Computed values

At the DFT-r2SCAN level, sodium yttrium oxide (NaYO2) (space group R-3m) shows a computed least direct gap of 5.17 eV.

According to DFT-HSE06, barium monouranate (BaUO4) (space group R-3m) has a computed least direct gap of 3.71 eV.

According to DFT-HSE06, Ti2LiNa3O6 (space group P3_112) has a computed least direct gap of 5.07 eV, a density of 3.58 g/cm³ and an energy above competing phases of 11 meV/atom.

At the r2SCAN+rVV10 level, zinc-blende InSb (space group F-43m) shows a computed least direct gap of 0.11 eV. As measured, it has a band gap of 0.18 eV (cubic, 300 K).

At the DFT-HSE06 level, Sn2AlCuP4 (space group I-4) shows a computed least direct gap of 1.51 eV, a density of 4.25 g/cm³ and an energy above competing phases of 2 meV/atom.

At the DFT-HSE06 level, LiGeI3 (space group P1) shows a computed least direct gap of 2.36 eV.

According to DFT-HSE06, Ca3PN (space group R-3c) has a computed least direct gap of 1.90 eV.

According to DFT-HSE06, TbOBr (space group P4/nmm) (remark: 4f levels left out) has a computed least direct gap of 5.58 eV.

At the DFT-HSE06 level, HgSr2F6 (space group Immm) shows a computed least direct gap of 5.05 eV.

According to DFT-HSE06, NaTbW2O8 (space group P1) (remark: 4f levels left out) has a computed least direct gap of 5.17 eV.

According to PBE0, LuAlB2O6 (space group R-3) has a computed least direct gap of 8.64 eV and a density of 5.58 g/cm³.

According to DFT-HSE06, SrTaF7 (space group P21/m) has a computed least direct gap of 7.98 eV.